Computed values

At the r²SCAN+rVV10 level, CdH10C8O12 in P-1 shows a gap slope with pressure of -71.6 meV/GPa, a calculated gap slope with log volume of 1.59 eV, a calculated least direct gap slope with log volume of 1.43 eV and a hydrostatic bulk modulus of 22.3 GPa.
At the r²SCAN+SOC level, USrBa2O6 in #225 shows a valence spin splitting of 0.00 meV, a valence spin splitting coefficient α of 0.00 eV Å, a conduction spin splitting of 0.00 meV and a conduction spin splitting coefficient α of 0.00 eV Å.
According to r²SCAN, Ni14NbTa in #123 has a plasma frequency of 2.58 eV, a rms Fermi velocity of 2.00 ×10⁵ m/s, a resistivity times mean free path of 19.9 ×10⁻¹⁶ Ω m², a lowest plasma frequency of 1.91 eV, a highest plasma frequency of 2.85 eV and a resistivity times mean free path along best axis of 17.0 ×10⁻¹⁶ Ω m².
At the r²SCAN+SOC level, RbBBr4 in #63 shows a valence spin splitting of 0.00 meV, a valence spin splitting coefficient α of 0.00 eV Å, a conduction spin splitting of 0.00 meV and a conduction spin splitting coefficient α of 0.00 eV Å.